Calculated properties

Crystal; Space group; System; Functional; Result
As4Hf3Ni4; P1; Sn substitutional on As (site 1 of 4), 1 out of 12; mBEEF; DOS within ~0.4 eV of EF 0.351 states/eV per atom
GeIn7Sr2; P-4m2; neutral In vacancy (site 3 of 5), supercell size: 30 atoms, reference: pure elements; PBEsol; energy of formation -0.07 eV